Calculated properties

r²SCAN run on intermetallic Hf5NiRu4 (space group P4/mmm, #123) finished: Hf 5d electron count per atom (filled states) = 2.9, DOS-weighted average of E − E_F over occupied Hf 5d states = -3.04 eV, Ni 3d electron count per atom (filled states) = 8.7, DOS-weighted average of E − E_F over occupied Ni 3d states = -2.69 eV, Ru 4d electron count per atom (filled states) = 7.4, DOS-weighted average of E − E_F over occupied Ru 4d states = -2.95 eV